Relaxed structures from a DFT study of these cases:
- an N vacancy with added H and F near the interface of Al2O3 on GaN(0001)
- an N vacancy near the interface of Al2O3 on GaN(0001)

They can include metastable forms and reference structures, such as a clean host or a free molecule. Learned potentials proposed many of the starting structures, and made any amorphous part.

A periodic cell (Al52FGa75H5N74O79, charge -2, net moment 1 μB), relaxed in r2SCAN:
286
Lattice="11.4785 0 0 -0.4415 11.47 0 -0.3313 -0.3754 23.6772" pbc="T T T"
N 7.852 5.487 0.034
N 0.794 10.079 0.033
N 8.733 2.451 0.11
N 2.523 3.999 0.05
N 10.945 4.777 0.106
N 6.957 8.547 0.143
N 6.532 0.165 0.22
N 0.329 1.679 0.176
N 4.743 6.257 0.167
N 1.679 7.056 0.242
N 3.902 9.358 0.179
N 10.033 7.826 0.3
N 9.141 10.885 0.262
Ga 5.15 1.475 0.664
Ga 2.152 2.191 0.681
Ga 7.346 3.73 0.673
Ga 4.303 4.459 0.739
Ga 2.54 10.619 0.738
Ga 8.293 0.723 0.843
Ga 10.471 3.003 0.759
Ga 1.219 5.232 0.78
Ga 9.569 5.994 0.797
Ga 6.55 6.744 0.769
Ga 3.475 7.567 0.811
Ga 0.335 8.349 0.828
Ga 5.664 9.82 0.82
Ga 10.956 11.326 0.782
Ga 8.675 9.082 0.881
N 5.176 1.437 2.652
N 2.104 2.194 2.651
N 10.493 2.962 2.706
N 7.384 3.724 2.666
N 4.299 4.483 2.696
N 1.219 5.254 2.722
N 9.601 6.007 2.743
N 6.524 6.781 2.723
N 3.431 7.557 2.742
N 2.532 10.614 2.698
N 10.946 11.363 2.724
N 8.28 0.685 2.767
N 0.347 8.322 2.757
N 8.715 9.085 2.8
N 5.643 9.849 2.753
Ga 3.421 0.929 3.335
Ga 0.346 1.687 3.347
Ga 5.628 3.211 3.331
Ga 2.542 3.968 3.349
Ga 6.498 0.18 3.364
Ga 8.716 2.48 3.364
Ga 10.932 4.741 3.375
Ga 7.83 5.492 3.363
Ga 4.755 6.265 3.354
Ga 1.666 7.035 3.384
Ga 10.053 7.795 3.389
Ga 6.95 8.56 3.406
Ga 3.861 9.35 3.367
Ga 0.788 10.1 3.401
Ga 9.173 10.877 3.394
N 6.507 0.178 5.307
N 3.411 0.926 5.288
N 0.336 1.678 5.298
N 8.723 2.466 5.312
N 5.628 3.223 5.286
N 2.535 3.971 5.296
N 10.922 4.737 5.316
N 7.831 5.509 5.308
N 4.752 6.282 5.297
N 1.659 7.03 5.316
N 10.058 7.796 5.332
N 6.96 8.577 5.341
N 3.858 9.351 5.307
N 0.775 10.085 5.34
N 9.178 10.87 5.333
Ga 5.17 1.447 5.943
Ga 4.3 4.501 5.937
Ga 8.285 0.674 5.952
Ga 2.091 2.194 5.967
Ga 10.497 2.95 5.967
Ga 7.389 3.732 5.962
Ga 1.211 5.25 5.969
Ga 9.596 6.015 5.966
Ga 6.514 6.787 5.964
Ga 3.42 7.557 5.955
Ga 0.347 8.291 6.011
Ga 8.743 9.079 5.979
Ga 5.625 9.86 5.955
Ga 2.534 10.616 5.975
Ga 10.944 11.369 5.993
N -0.08 -0.119 7.939
N 8.297 0.663 7.892
N 5.153 1.461 7.881
N 2.079 2.187 7.915
N 10.495 2.923 7.912
N 7.387 3.736 7.909
N 4.292 4.528 7.876
N 1.181 5.222 7.892
N 9.58 6.013 7.905
N 6.53 6.812 7.903
N 3.425 7.576 7.877
N 8.763 9.08 7.919
N 5.632 9.884 7.889
N 2.521 10.616 7.914
N 0.35 8.266 7.951
Ga 6.509 0.217 8.512
Ga 8.719 2.447 8.541
Ga 5.597 3.248 8.526
Ga 2.531 3.983 8.539
Ga 4.745 6.326 8.528
Ga 6.975 8.617 8.52
Ga 3.857 9.351 8.539
Ga 3.399 0.921 8.574
Ga 0.332 1.651 8.619
Ga 10.882 4.727 8.55
Ga 7.825 5.526 8.581
Ga 10.066 7.77 8.607
Ga 0.781 10.038 8.62
Ga 9.19 10.867 8.583
Ga 1.689 6.977 8.722
N 6.513 0.324 10.435
N 4.782 6.395 10.448
N 6.989 8.701 10.45
N 3.365 0.941 10.524
N 8.707 2.457 10.47
N 5.567 3.287 10.455
N 2.518 4.018 10.47
N 10.784 4.698 10.488
N 7.78 5.535 10.548
N 3.916 9.475 10.463
N 9.213 10.886 10.528
N 0.319 1.615 10.614
N 10.025 7.745 10.555
N 0.784 9.96 10.567
Ga 1.121 5.399 10.944
Ga 5.67 10.021 10.996
Ga 5.125 1.522 11.118
Ga 10.449 2.92 11.129
Ga 7.348 3.717 11.066
Ga 4.292 4.631 11.116
Ga 6.52 6.907 11.109
Ga 8.775 9.112 11.124
Ga 8.284 0.688 11.175
Ga 2.083 2.259 11.152
Ga 3.578 7.727 11.242
Ga 2.509 10.602 11.199
Ga 9.529 5.993 11.275
Ga 0.389 8.067 11.296
Ga -0.5 11.234 11.292
H 2.071 8.062 11.749
F 2.904 5.875 12.234
H 8.319 0.599 12.707
O 0.72 4.963 12.76
O 5.456 10.291 12.823
O 7.315 3.27 12.874
O 4.941 4.737 12.949
O 6.696 7.501 12.861
O 4.872 1.715 12.969
O 1.849 2.462 13.013
O 4.229 7.706 13.025
O 9.061 9.013 12.973
O 10.358 2.905 13.094
O -0.242 10.739 13.12
O 2.562 10.858 13.077
O 9.057 6.104 13.172
O 0.073 7.839 13.269
Al 5.611 3.224 13.749
Al 0.468 3.523 13.746
Al 3.979 6.098 13.749
Al 8.23 7.659 13.718
Al 5.478 8.742 13.709
Al 8.719 2.885 13.907
Al 0.753 6.328 13.871
Al 4.193 11.221 13.856
Al 10.585 9.244 14.08
Al 1.16 11.084 14.34
Al 2.79 2.37 14.525
O 2.359 6.179 14.602
O 8.67 1.331 14.803
O -0.29 5.276 14.934
O 4.404 9.611 14.922
O 4.115 3.467 14.963
Al 9.383 5.722 14.96
O 6.877 8.544 14.976
O 5.58 0.571 15.1
O 3.1 0.724 15.186
O 8.934 4.037 15.19
O 9.508 7.611 15.163
O 0.699 9.566 15.238
O 0.464 0.741 15.256
O 6.658 2.991 15.255
O 1.332 3.125 15.317
O 9.416 10.256 15.266
Al 10.178 0.511 15.405
O 4.699 6.436 15.416
Al 7.07 1.216 15.666
O 7.484 5.959 15.768
Al 7.929 9.629 16.012
Al 6.231 7.153 16.067
Al 7.443 4.228 16.316
Al 2.763 6.566 16.273
Al 4.54 0.915 16.535
Al 4.163 9.3 16.589
O 7.236 11.111 16.594
Al 0.648 2.051 16.656
Al 4.327 4.014 16.656
Al 0.016 5.267 16.69
O 2.77 8.28 16.719
O 10.346 1.592 16.814
O 0.941 6.764 16.76
Al 1.004 8.761 16.808
O 9.826 5.872 17.038
Al 9.54 7.64 17.059
O 6.195 1.508 17.295
O 3.824 2.414 17.288
O 5.352 8.111 17.334
O 8.024 8.452 17.288
O 5.899 4.51 17.386
O 3.153 5.198 17.387
O 10.79 8.823 17.446
O 0.187 3.72 17.534
O 4.031 10.824 17.494
O 8.514 3.854 17.791
Al 7.139 0.361 18.121
O 1.547 1.419 18.118
Al 9.501 2.459 18.055
O 1.565 9.763 18.433
Al 9.072 5.383 18.736
O 8.516 1.158 18.779
Al 3.305 2.32 18.971
Al 5.065 7.681 19.033
Al 1.58 -0.07 19.118
O 9.667 7.206 19.106
Al 10.317 9.331 19.077
Al 5.874 4.626 19.199
O -0.594 11.052 19.219
Al 2.899 5.34 19.312
O 5.943 10.744 19.273
Al 0.33 3.496 19.38
O 2.164 3.673 19.419
O 4.625 6.011 19.376
O 1.623 6.641 19.448
Al 4.12 10.642 19.378
O 10.576 2.223 19.467
O 10.689 4.955 19.541
O 3.757 8.807 19.454
O 8.754 10.143 19.467
O 3.404 0.585 19.593
Al 1.938 8.445 19.649
Al 9.908 0.505 19.693
O 4.825 3.245 19.692
O 7.519 5.194 19.719
Al 7.171 9.606 19.811
Al -0.222 6.687 19.879
O 6.496 8.041 19.93
O 0.103 8.526 20.11
O 1.58 -0.312 21.109
O 6.735 2.066 21.347
O 0.529 3.6 21.317
O 3.03 5.163 21.293
O 3.982 10.62 21.333
O 9.358 0.646 21.423
O 3.404 2.269 21.549
Al 5.239 2.924 21.55
O 5.789 4.768 21.533
O 2.041 8.625 21.476
O 8.95 3.848 21.581
Al 7.588 5.122 21.649
O 10.801 6.331 21.613
O 7.243 9.728 21.604
Al 3.149 0.444 21.661
O 8.018 6.907 21.736
O 4.83 7.631 21.747
Al 2.24 3.645 21.821
O 10.032 9.257 21.784
Al 0.474 9.575 21.763
Al 8.349 2.127 21.905
Al 10.602 4.516 21.889
Al 6.625 8.056 21.881
Al 4.464 5.891 21.985
Al 3.666 8.992 21.999
Al 8.756 10.468 22.111
Al 9.618 7.529 22.155
H -0.029 1.287 22.832
H 6.234 -0.241 22.876
H 1.345 6.711 22.9
N 3.083 0.501 23.639
N 5.255 2.855 23.64

A periodic cell (Al52FGa75H5N74O79, charge -3), relaxed in r2SCAN:
286
Lattice="11.4785 0 0 -0.4415 11.47 0 -0.3313 -0.3754 23.6772" pbc="T T T"
N 2.532 3.991 0.046
N 7.86 5.477 0.032
N 0.817 10.076 0.046
N 8.743 2.451 0.116
N 10.956 4.773 0.102
N 6.97 8.547 0.085
N 6.545 0.162 0.197
N 0.339 1.675 0.169
N 4.751 6.258 0.154
N 1.687 7.051 0.236
N 3.916 9.352 0.161
N 9.137 10.874 0.185
N 10.041 7.814 0.299
Ga 5.167 1.469 0.663
Ga 2.163 2.182 0.678
Ga 7.355 3.725 0.678
Ga 4.311 4.458 0.732
Ga 6.564 6.754 0.741
Ga 2.558 10.614 0.74
Ga 8.314 0.707 0.814
Ga 10.482 3.001 0.761
Ga 1.229 5.227 0.778
Ga 9.578 5.988 0.796
Ga 3.484 7.564 0.802
Ga 0.341 8.344 0.826
Ga 8.679 9.086 0.844
Ga 5.686 9.811 0.788
Ga 10.944 11.316 0.75
N 5.188 1.437 2.646
N 2.113 2.196 2.647
N 8.294 0.684 2.746
N 10.505 2.967 2.707
N 7.393 3.725 2.667
N 4.307 4.482 2.687
N 1.229 5.256 2.718
N 9.612 6.006 2.742
N 6.539 6.785 2.7
N 3.442 7.559 2.731
N 5.66 9.85 2.725
N 2.543 10.618 2.692
N 10.949 11.363 2.701
N 0.356 8.322 2.752
N 8.726 9.088 2.773
Ga 3.432 0.932 3.333
Ga 0.353 1.684 3.342
Ga 5.637 3.213 3.331
Ga 4.772 6.266 3.338
Ga 6.514 0.179 3.35
Ga 8.726 2.478 3.36
Ga 2.548 3.973 3.352
Ga 10.945 4.746 3.385
Ga 7.84 5.497 3.36
Ga 1.676 7.038 3.383
Ga 10.06 7.799 3.385
Ga 6.964 8.564 3.391
Ga 3.879 9.357 3.35
Ga 0.793 10.103 3.391
Ga 9.181 10.875 3.385
N 6.52 0.186 5.293
N 3.418 0.939 5.282
N 0.343 1.684 5.294
N 8.732 2.474 5.309
N 5.637 3.229 5.283
N 2.537 3.985 5.298
N 10.938 4.75 5.325
N 7.845 5.515 5.304
N 4.773 6.28 5.274
N 1.674 7.041 5.31
N 10.069 7.803 5.328
N 6.973 8.583 5.326
N 3.875 9.371 5.281
N 0.781 10.092 5.328
N 9.186 10.874 5.324
Ga 5.179 1.452 5.939
Ga 4.305 4.509 5.937
Ga 3.449 7.57 5.924
Ga 5.639 9.867 5.947
Ga 8.295 0.68 5.951
Ga 2.097 2.207 5.97
Ga 10.507 2.962 5.973
Ga 7.398 3.742 5.965
Ga 1.224 5.275 6.002
Ga 9.607 6.025 5.979
Ga 6.528 6.795 5.962
Ga 0.361 8.296 6.025
Ga 8.753 9.084 5.982
Ga 2.541 10.623 5.963
Ga 10.952 11.373 5.994
N 3.496 7.605 7.814
N -0.079 -0.109 7.937
N 8.303 0.677 7.89
N 5.158 1.468 7.875
N 2.08 2.204 7.916
N 10.5 2.945 7.918
N 7.389 3.749 7.913
N 4.291 4.535 7.872
N 1.196 5.272 7.925
N 9.588 6.025 7.916
N 6.552 6.82 7.897
N 8.77 9.089 7.921
N 5.654 9.901 7.878
N 2.523 10.627 7.896
N 0.365 8.273 7.956
Ga 6.515 0.228 8.514
Ga 8.721 2.46 8.544
Ga 5.594 3.256 8.525
Ga 4.762 6.337 8.515
Ga 6.983 8.624 8.529
Ga 3.873 9.369 8.518
Ga 3.399 0.928 8.567
Ga 0.331 1.662 8.616
Ga 2.519 4.012 8.556
Ga 10.9 4.753 8.577
Ga 7.835 5.54 8.601
Ga 10.083 7.784 8.627
Ga 0.785 10.039 8.63
Ga 9.192 10.874 8.588
Ga 1.798 7.053 8.804
N 6.501 0.326 10.437
N 4.788 6.382 10.431
N 3.912 9.494 10.438
N 3.354 0.941 10.514
N 8.68 2.454 10.473
N 5.549 3.284 10.454
N 2.475 4.035 10.485
N 10.734 4.689 10.515
N 6.971 8.706 10.463
N 9.198 10.893 10.535
N 0.302 1.617 10.608
N 7.759 5.545 10.575
N 9.982 7.758 10.573
N 0.769 9.95 10.566
Ga 1.036 5.437 11.041
Ga 5.645 10.019 10.995
Ga 5.108 1.52 11.116
Ga 2.072 2.258 11.126
Ga 10.422 2.91 11.124
Ga 7.327 3.723 11.068
Ga 4.266 4.636 11.1
Ga 6.484 6.919 11.132
Ga 3.444 7.696 11.078
Ga 8.756 9.122 11.145
Ga 8.265 0.686 11.181
Ga 2.491 10.585 11.188
Ga 9.498 6.012 11.307
Ga -0.499 11.223 11.276
Ga 0.383 7.931 11.354
H 2.028 8.109 11.842
F 2.847 5.85 12.22
H 8.287 0.6 12.714
O 0.683 4.87 12.844
O 5.44 10.293 12.828
O 7.295 3.289 12.883
O 4.899 4.743 12.94
O 6.664 7.525 12.895
O 4.185 7.7 12.947
O 4.852 1.723 12.975
O 1.849 2.37 13.005
O 9.018 9.056 13.014
O 10.331 2.85 13.106
O -0.251 10.768 13.122
O 2.552 10.869 13.071
O 9.018 6.16 13.244
O -0.042 7.841 13.397
Al 5.588 3.24 13.743
Al 0.475 3.384 13.716
Al 3.889 6.117 13.691
Al 5.412 8.726 13.68
Al 8.19 7.703 13.762
Al 8.698 2.908 13.918
Al 0.66 6.303 13.879
Al 4.178 11.213 13.851
Al 10.575 9.311 14.079
Al 1.163 11.105 14.335
Al 2.806 2.352 14.509
O 2.283 6.209 14.587
O 8.664 1.356 14.814
O 4.358 9.588 14.909
O 4.098 3.469 14.955
O -0.384 5.374 14.999
Al 9.308 5.773 15.047
O 5.568 0.547 15.102
O 6.821 8.519 15.055
O 3.095 0.717 15.198
O 0.459 0.773 15.238
O 8.874 4.068 15.2
O 6.62 2.974 15.264
O 1.342 3.126 15.298
O 9.288 7.673 15.34
O 0.695 9.612 15.262
O 9.428 10.277 15.29
Al 10.175 0.536 15.399
O 4.601 6.386 15.379
Al 7.06 1.199 15.657
O 7.405 5.948 15.869
Al 6.095 7.082 16.007
Al 7.952 9.594 16.028
Al 7.398 4.198 16.341
Al 2.711 6.551 16.257
Al 4.544 0.898 16.541
O 7.248 11.105 16.542
Al 4.296 4.016 16.643
Al 4.144 9.282 16.581
Al 0.666 2.075 16.651
Al -0.035 5.298 16.717
O 2.75 8.266 16.718
O 10.366 1.608 16.81
O 0.914 6.777 16.814
Al 0.982 8.737 16.787
O 9.759 5.869 17.081
O 6.202 1.466 17.311
O 3.849 2.41 17.282
Al 9.45 7.644 17.255
O 5.321 8.054 17.313
O 5.858 4.481 17.402
O 3.119 5.192 17.378
O 0.207 3.741 17.529
O 10.767 8.807 17.46
O 4.031 10.8 17.494
O 8.02 8.701 17.58
O 8.486 3.809 17.797
Al 9.482 2.427 18.047
Al 7.163 0.301 18.096
O 1.607 1.452 18.103
O 1.521 9.754 18.43
O 8.539 1.098 18.76
Al 9.049 5.315 18.765
Al 3.328 2.315 18.963
Al 5.043 7.633 19.021
Al 10.518 9.513 19.039
Al 1.682 -0.037 19.102
O 9.591 7.127 19.127
O -0.061 -0.267 19.192
Al 5.855 4.596 19.21
O 6.052 10.551 19.153
Al 2.872 5.332 19.308
Al 0.336 3.495 19.373
O 2.173 3.661 19.426
O 4.594 5.97 19.375
O 3.755 8.788 19.434
Al 7.403 9.324 19.396
Al 4.221 10.601 19.377
O 10.556 2.252 19.46
O 10.692 4.938 19.547
O 1.606 6.631 19.459
O 3.461 0.562 19.574
Al 1.938 8.431 19.643
O 8.934 10.152 19.568
Al 9.936 0.532 19.716
O 4.833 3.208 19.706
O 7.504 5.125 19.733
O 6.53 7.893 19.844
Al -0.254 6.685 19.87
O 0.1 8.52 20.09
O 1.185 11.134 21.108
O 0.534 3.581 21.315
O 3.022 5.155 21.299
O 4.031 10.605 21.315
O 9.382 0.659 21.43
O 6.747 2.053 21.356
O 7.31 9.634 21.415
O 3.409 2.249 21.55
O 5.784 4.752 21.537
O 2.054 8.614 21.466
Al 5.248 2.908 21.561
O 8.962 3.835 21.585
O 10.815 6.324 21.608
Al 3.184 0.425 21.665
Al 7.59 5.099 21.657
O 8.041 6.869 21.723
O 4.842 7.62 21.698
Al 2.245 3.63 21.818
Al 6.655 8.049 21.773
O 10.096 9.233 21.826
Al 0.498 9.565 21.791
Al 8.362 2.117 21.914
Al 10.613 4.508 21.885
Al 4.465 5.886 21.973
Al 3.688 8.978 21.983
Al 8.749 10.418 21.993
Al 9.628 7.519 22.155
H -0.027 1.295 22.826
H 6.244 -0.239 22.852
H 1.35 6.701 22.894
N 3.103 0.492 23.636
N 5.264 2.85 23.639

A periodic cell (Al52FGa75H5N74O79, charge +2, net moment 1 μB), relaxed in r2SCAN:
286
Lattice="11.4785 0 0 -0.4415 11.47 0 -0.3313 -0.3754 23.6772" pbc="T T T"
N 7.853 5.489 0.034
N 0.791 10.081 0.049
N 8.73 2.448 0.108
N 2.518 3.996 0.065
N 10.945 4.775 0.137
N 6.532 0.162 0.235
N 0.327 1.677 0.189
N 4.746 6.256 0.175
N 6.959 8.549 0.156
N 3.904 9.355 0.202
N 1.677 7.052 0.256
N 10.04 7.827 0.3
N 9.152 10.886 0.289
Ga 5.153 1.475 0.668
Ga 2.149 2.185 0.692
Ga 7.346 3.729 0.671
Ga 4.305 4.454 0.74
Ga 10.464 2.993 0.769
Ga 1.221 5.231 0.799
Ga 9.563 5.998 0.803
Ga 6.552 6.744 0.775
Ga 3.475 7.562 0.821
Ga 0.337 8.348 0.838
Ga 5.666 9.819 0.836
Ga 2.541 10.618 0.75
Ga 10.96 11.329 0.806
Ga 8.29 0.723 0.852
Ga 8.678 9.081 0.889
N 5.172 1.427 2.662
N 2.098 2.182 2.665
N 10.485 2.951 2.719
N 7.382 3.715 2.673
N 4.297 4.473 2.705
N 1.214 5.244 2.743
N 6.519 6.774 2.736
N 2.528 10.606 2.715
N 10.94 11.358 2.748
N 8.273 0.676 2.78
N 9.593 6.003 2.752
N 3.424 7.547 2.76
N 0.34 8.315 2.774
N 8.709 9.078 2.813
N 5.637 9.84 2.773
Ga 3.42 0.92 3.334
Ga 5.628 3.199 3.324
Ga 2.541 3.953 3.337
Ga 4.75 6.254 3.347
Ga 6.493 0.171 3.364
Ga 0.34 1.681 3.351
Ga 8.708 2.468 3.365
Ga 10.918 4.73 3.364
Ga 7.823 5.482 3.358
Ga 1.659 7.027 3.38
Ga 10.041 7.789 3.384
Ga 6.944 8.553 3.408
Ga 3.857 9.341 3.368
Ga 0.783 10.097 3.398
Ga 9.163 10.87 3.399
N 6.496 0.16 5.32
N 3.406 0.908 5.302
N 0.326 1.667 5.316
N 8.712 2.444 5.327
N 5.625 3.201 5.292
N 2.531 3.946 5.299
N 10.903 4.72 5.321
N 7.824 5.494 5.317
N 4.74 6.266 5.31
N 1.641 7.012 5.338
N 10.039 7.786 5.343
N 3.846 9.332 5.329
N 0.765 10.08 5.35
N 6.947 8.566 5.359
N 9.161 10.857 5.355
Ga 5.167 1.426 5.938
Ga 7.384 3.714 5.946
Ga 4.298 4.474 5.909
Ga 1.196 5.208 5.909
Ga 6.508 6.772 5.945
Ga 3.413 7.54 5.924
Ga 8.263 0.657 5.957
Ga 2.084 2.17 5.954
Ga 10.48 2.933 5.957
Ga 9.585 6.003 5.952
Ga 0.32 8.295 5.962
Ga 8.724 9.068 5.977
Ga 5.614 9.85 5.953
Ga 2.524 10.605 5.965
Ga 10.926 11.36 5.981
N 8.26 0.639 7.921
N 5.15 1.429 7.895
N 2.071 2.159 7.929
N 10.48 2.911 7.927
N 7.386 3.716 7.909
N 4.291 4.489 7.867
N 1.168 5.16 7.875
N 9.578 6.003 7.917
N 6.507 6.79 7.902
N 3.389 7.539 7.9
N 0.325 8.271 7.943
N 8.74 9.059 7.946
N 5.6 9.861 7.912
N 2.504 10.597 7.929
N -0.542 11.335 7.949
Ga 1.628 6.941 8.444
Ga 8.704 2.421 8.531
Ga 5.608 3.209 8.498
Ga 2.55 3.94 8.493
Ga 10.858 4.706 8.531
Ga 7.813 5.506 8.545
Ga 4.735 6.276 8.473
Ga 6.94 8.593 8.504
Ga 3.833 9.334 8.517
Ga 6.479 0.185 8.555
Ga 3.404 0.902 8.562
Ga 0.316 1.637 8.595
Ga 10.049 7.76 8.586
Ga 0.765 10.045 8.593
Ga 9.164 10.857 8.568
N 5.596 3.245 10.44
N 4.741 6.315 10.415
N 6.451 0.267 10.521
N 3.376 0.913 10.53
N 8.71 2.435 10.477
N 2.579 3.969 10.47
N 10.816 4.721 10.522
N 7.789 5.52 10.523
N 6.928 8.649 10.451
N 3.835 9.395 10.472
N 9.183 10.868 10.531
N 0.306 1.618 10.607
N 10.06 7.741 10.573
N 0.772 10.014 10.584
Ga 1.155 5.134 10.923
Ga 7.365 3.7 11.041
Ga 2.086 2.192 11.146
Ga 10.437 2.902 11.139
Ga 4.346 4.547 11.066
Ga 6.504 6.843 11.08
Ga 8.695 9.098 11.059
Ga 5.622 9.956 11.085
Ga 8.249 0.667 11.189
Ga 5.097 1.531 11.19
Ga 3.698 7.678 11.18
Ga 2.514 10.614 11.192
Ga 9.504 5.995 11.283
F 1.772 7.248 11.329
Ga -0.556 11.284 11.286
Ga 0.158 8.415 11.425
H 8.297 0.588 12.722
O 1.048 5.03 12.777
O 7.301 3.34 12.866
O 4.795 4.807 12.889
O 6.522 7.352 12.854
O 8.937 8.932 12.897
O 5.282 10.02 12.897
O 4.663 2.009 12.989
O 1.824 2.415 12.974
O 3.899 7.542 12.967
O 10.399 2.992 13.077
O 9.035 6.12 13.144
O -0.271 10.617 13.118
O 2.516 10.781 13.072
O 0.147 7.901 13.276
Al 8.063 7.604 13.69
Al 5.62 3.345 13.751
Al 0.538 3.554 13.764
Al 8.729 2.909 13.887
Al 4.064 6.052 13.942
Al 0.825 6.359 13.914
Al 5.282 8.427 13.86
Al 10.339 9.168 14.009
Al 4.113 10.947 13.984
Al 1.151 11.208 14.275
Al 2.976 2.391 14.367
O 2.424 6.207 14.717
O 8.673 1.336 14.75
O -0.249 5.253 14.86
Al 9.369 5.742 14.937
O 6.924 8.632 14.867
H 1.796 9.085 14.857
O 5.578 0.484 15.009
O 4.144 3.669 14.974
O 4.199 9.451 15.002
O 3.126 0.721 15.102
O 5.049 6.857 15.137
O 9.597 7.67 15.082
O 0.449 0.701 15.23
O 6.661 2.99 15.223
O 8.967 4.04 15.167
O 9.447 10.259 15.218
O 1.442 3.08 15.264
O 1.094 9.592 15.304
Al 10.16 0.531 15.404
Al 7.054 1.193 15.599
O 7.536 5.979 15.63
Al 7.944 9.651 15.943
Al 6.494 7.326 16.169
Al 7.457 4.247 16.278
Al 4.546 0.86 16.511
Al 2.515 6.506 16.466
Al 0.701 2.046 16.625
O 7.284 11.116 16.564
Al 4.345 3.97 16.72
Al -0.085 5.206 16.672
Al 4.129 9.204 16.713
O 10.369 1.601 16.783
O 0.78 6.753 16.788
O 9.764 5.876 16.928
O 2.72 8.184 16.886
Al 9.597 7.651 17.044
Al 1.019 8.833 17.017
O 7.958 8.294 17.085
O 6.184 1.463 17.213
O 3.827 2.366 17.253
O 5.924 4.548 17.357
O 3.189 5.192 17.392
O 5.376 8.102 17.39
O 10.759 8.952 17.392
O 0.205 3.685 17.47
O 4.01 10.792 17.485
O 8.523 3.865 17.749
Al 9.519 2.472 18.024
Al 7.155 0.37 18.094
O 1.553 1.393 18.096
O 1.565 9.784 18.487
O 8.519 1.186 18.744
Al 9.06 5.387 18.697
Al 3.301 2.31 18.955
O 9.699 7.254 18.975
Al 5.082 7.689 19.096
Al 10.292 9.34 19.109
Al 1.567 -0.041 19.177
Al 5.891 4.644 19.204
O 5.929 10.8 19.27
O -0.608 11.051 19.27
O 10.585 2.243 19.441
Al 0.335 3.518 19.36
O 2.162 3.673 19.377
O 10.721 5.003 19.383
Al 2.931 5.322 19.389
O 4.641 6.016 19.388
O 1.66 6.644 19.433
O 8.701 10.139 19.353
Al 4.118 10.663 19.408
O 3.762 8.825 19.457
O 3.399 0.592 19.595
O 4.813 3.265 19.648
Al 9.896 0.531 19.682
O 7.539 5.221 19.695
Al 1.963 8.437 19.707
Al -0.209 6.685 19.841
Al 7.139 9.687 19.878
O 6.519 8.096 19.951
O 0.11 8.505 20.085
O 1.586 -0.3 21.126
O 6.735 2.083 21.322
O 0.526 3.656 21.29
O 3.044 5.151 21.301
O 3.981 10.625 21.345
O 9.348 0.646 21.405
O 3.404 2.282 21.545
Al 5.239 2.929 21.546
O 5.801 4.772 21.508
O 2.038 8.633 21.505
O 8.963 3.857 21.57
O 10.761 6.31 21.555
O 7.255 9.764 21.645
Al 3.155 0.456 21.69
Al 7.6 5.133 21.653
O 8.021 6.92 21.73
O 4.833 7.638 21.741
O 10.032 9.268 21.748
Al 2.231 3.644 21.847
Al 0.474 9.594 21.789
Al 8.342 2.134 21.901
Al 10.6 4.512 21.945
Al 6.636 8.072 21.899
Al 4.48 5.893 21.998
Al 3.67 9.001 22.031
Al 8.775 10.49 22.148
Al 9.622 7.531 22.156
H -0.032 1.275 22.846
H 6.238 -0.247 22.892
H 1.348 6.706 22.913
N 5.257 2.855 23.639
N 3.084 0.502 23.653
